Q: What does ωB97M-V with measured sublimation enthalpies give for the reaction 3 AlH3(N(CH3)3)(g) + WF6(g) → W(s) + 3 AlHF2(g) + 3 N(CH3)3(g) + 3 H2(g) (remark: this method missed its lab check)?
A: The ΔH_rxn(298 K) is -4.68 eV.

Task: estimate the DFT (r2SCAN) result for an In atom (bonded to 5 O; 3.12 Å from the defect) at interstitial H (charge -1; as H on metal; nearest metals Zn at 1.9 Å, Ga at 2.0 Å, In at 2.1 Å, In at 3.1 Å and In at 3.1 Å) in In-Ga-Zn oxide (amorphous, 10:1:1 metal atomic ratio) (remark: not checked against measurements; a learned potential made the glass; usually not the lowest form at this charge; without the cell's charged background, about 0.2 eV higher per unit of positive charge; with the core hole its sign may differ).
Answer: initial-state chemical shift of the In 1s binding energy from its mean in the defect-free film -0.10 eV and In 1s binding energy shift in the initial-state approximation, relative to the same atom without the defect -0.07 eV